[LDA] TeSe [C2]: E_f = 0.00 eV/atom
[RPBE+D3] GeSSe [P3m1]: C44 = 9.61 GPa, polycrystalline Poisson's ratio ν (Hill average) = 0.238
[PBEsol] (100)-oriented Ni3Fe surface [I4/mmm], 5.2 Å thick film: average DOS within approximately ±0.2 eV of the Fermi level = 1.183 states/eV per atom, spin polarisation in the vicinity of the Fermi level = -70.47 %, maximum local spin moment = 3.019 Bohr magnetons
[PET-OMAD-S (machine-learned potential)] (11-20)-oriented GaAlN2 surface [P3m1], 9.4 Å thick film: γ_surf = 2.08 J m⁻²
[PW91] Ga3AlAs3Sb [Pm], Ge_Al defect, 1 out of 4 (remark: doubtful: it includes the strain energy of another functional's geometry): energy of substitution = 1.17 eV
[HSE06@PBE] diamond (C): calculated VBM–CBM gap = 5.29 eV [experiment: band gap 5.5 eV (diamond, bulk)]
[PET-MAD-S 1.6+D3(BJ) (machine-learned potential)] Au2BrCl [I-4m2]: incompressibility = 20 GPa
[r²SCAN] (110)-oriented L10 NiFe surface, 3.5 Å thick film: net spin moment = 1.97 μB per atom
[r²SCAN] Ta [Im-3m], (110) surface, 9.4 Å film (remark: doubtful: it includes the strain energy of another functional's geometry): γ_surf = 2.52 J m⁻² [experiment: Ta (Im-3m): mean surface energy 2.5 J/m² (at the melting point)]
[r²SCAN] SnPb2SiCGe3 [Amm2]: average DOS within approximately ±0.4 eV of the Fermi level = 0.132 states/eV per atom, mixing enthalpy with respect to Amm2 SnSi3CGe3 and Amm2 SnPb3CGe3 = 7.841 meV/atom
[PBEsol] In2SbBi, Si_Bi defect (site 2 of 3) in a sheet, 1 out of 6 (remark: doubtful): energy of substitution = 1.25 eV
[PBEsol] RbAuSe [Cmcm], neutral Au_Se defect, +1.6% biaxial (100) strain, 24-atom supercell, elemental reference states: ΔE_f = 2.86 eV